First-principles data

monoclinic (P21/c) HfO2 with Y on 6.25% of the cation sites and Nb on 6.25% of the cation sites, clamped to the polar phase's (001) plane at -2% biaxial strain, in its own lowest orientation, one quasi-random Hf28Y2Nb2O64 cell
functional: r2SCAN+rVV10
remark: not checked against measurements
mean static permittivity (at fixed strain): 17.3
static permittivity normal to the film (at fixed strain, with its long axis along the film's normal and its twofold axis in the film's plane): 14.8
mean optical permittivity: 4.70
lowest principal static permittivity (at fixed strain): 14.4
middle principal static permittivity (at fixed strain): 18.4
highest principal static permittivity (at fixed strain): 19.2

r-TiO2 (rutile phase), (101) film at -2% biaxial strain, space group P21/c, the ideal rutile cell's axes, single domain at 0 K and fixed strain
functional: DFT-PBEsol
remark: the same calculation in r2SCAN+rVV10 missed its lab check; functionals disagree over twofold along one direction; undoped rutile TiO2 comes out much too soft
mean static permittivity: 325
static permittivity normal to the film: 570
static permittivity along a: 294
static permittivity along b: 218
static permittivity along c: 463